First-principles data

According to revPBE, La2HfZrO7 (Imma) (remark: doubtful: it includes the strain energy of another functional's geometry) has a ΔH<sub>mix</sub> relative to La<sub>2</sub>Zr<sub>2</sub>O<sub>7</sub> (Fd-3m) and La<sub>2</sub>Hf<sub>2</sub>O<sub>7</sub> (Fd-3m) of 0.189 meV/atom.